First-principles data

## splitting of H2* into 2 H* on CoAl(110) terminated by both Al and Co, with N(CH3)2 precoverage of 3.3 per nm², in-plane cell area 0.91 nm²
RPBE//rev-vdW-DF2 results
remark: the saddle is mainly another motion than the bond's breaking
barrier height from the adsorbed reactant to the transition state: 0.22 eV
reverse barrier height, E_b,rev, from products at infinite separation on the surface: 1.43 eV
E_a,app (from the gas-phase reactant): 0.23 eV